Computed values

(10-10) surface of AlN, capped with one NH2 per top-layer Al and one H per top-layer N, in which 1.1 NH2 per nm² have been replaced by Br, 0.93 nm² surface cell | r²SCAN+rVV10 | shift of the vacuum level from the unmodified surface, relative to the potential deep in the slab: 0.50 eV